Computed values

r2SCAN meta-GGA gives the Σ5 (310)[001] symmetric tilt grain boundary in CsCl-type RuAl containing interstitial F (preferred interstitial site, areal solute density 1/0.84 nm⁻²) (remark: not checked against measurements) an E_seg relative to a bulk RuAl interstitial site (negative = bound) of -2.64 eV. r2SCAN meta-GGA gives interstitial N at the coincidence interface of RuAl(110) with Si-terminated 3C-SiC(111) (most stable interstitial site, one solute atom per 1.64 nm², matched at 13:20 surface cells, rotated by 16.1°, SiC strained by 0.8% and -1.3%) (remark: not checked against measurements; an idealized interface, with no sites tried inside the SiC) an E_seg relative to a bulk RuAl interstitial site (negative = bound) of -1.43 eV.